First-principles data

formula	symmetry	system	theory	remark	calculated energy band gap [eV]	experiment
monoclinic La4P2SbTe	No. 10	using the La4SbP2Se cell parameters	HSE06	-	0.00	-
Pd6NiGa	P4/mmm	-	LDA (VWN)	-	0.00	-
monoclinic AgAuK2P2Rb2	No. 6	(010) in-plane biaxial strain of +0.75%	r2SCAN	-	1.30	-
tetragonal CuO (copper(II) oxide)	No. 131	+4.5% [001]/[100] shear strain	HSE06	doubtful	0.87	-
orthorhombic CdF6Sr2	No. 64	-	r²SCANh	-	6.31	-
triclinic Cr2N5Nb2V	No. 2	P-1 configuration	PBEsol	doubtful	0.00	-
monoclinic Ag2SSe3SiZn	No. 8	-	B3LYP	-	2.23	-
orthorhombic Ge3SeTe2	No. 59	(100) in-plane biaxial strain of +2%	HSE06	-	0.55	-
hexagonal GdF3 (gadolinium trifluoride)	No. 194	-	HSE06	-	9.33	GdF3 (Pnma): band gap 11.0 eV (film)
hexagonal Ge2Hf3SiTi3	No. 189	-	HSE06	-	0.00	-
CeIrAl4Ga2	P4/mmm	at 3 GPa	HSE06	-	0.00	-
antiperovskite GeOSr3	No. 62	+2.4% uniaxial deformation along [010], cell otherwise fixed	PBEsol0	doubtful: the k-mesh, or the interpolation on it, may be too coarse	1.38	-
monoclinic C2FeY2	No. 12	(001) in-plane biaxial strain of +3%	r2SCAN	-	0.00	-
orthorhombic Co3Mn4Ni	No. 38	-	r2SCAN	-	0.00	-
CoMn	P4/mmm	-	r²SCAN+SOC	-	0.00	-
monoclinic Mo2S3Se3Ta	No. 8	-	HSE06+D3(BJ)	-	0.00	-